Computed values

We ran r²SCAN on nitrogen on the oxygen site with added hydrogen near the interface of a-SiO₂ on a-InGaZnO₄ (within non-crystalline InGaZnO₄, 3.0 Å from interface no. 1) (remark: one site in one model; one charge is only metastable; the glass itself may hold the carrier; the passivant doesn't stay bonded at the defect; includes a wider rearrangement of the stack; an unsure charge correction; the same calculation in HSE06 missed its lab check) and found that its (+6/+5) charge transition level above the VBM of amorphous InGaZnO₄ is 1.70 eV.